Formula & Space group & System & Functional & Result \\
\hline
Ca2CoRh2Ir2B4 & Fmmm, no. 69 & 193Ir Mössbauer spectrum & DFT (r2SCAN) & quadrupole splitting (Ir) 2.67 mm/s; field gradient Vzz (Ir) 17.2 ×10²¹ V/m²; field gradient's asymmetry (Ir) 0.23 \\
Ti4Cu2Ga5 & P2/m & - & DFT (r2SCAN) & elastic constant (C25) 3.5 GPa \\
TaN/InP (110) Schottky junction & - & - & DFT (r2SCAN) & interface energy 0.77 J/m² \\
CuZn2AlSe4 & I-42m, no. 121 & - & GW (G₀W₀@r²SCAN) & calculated band gap 2.45 eV \\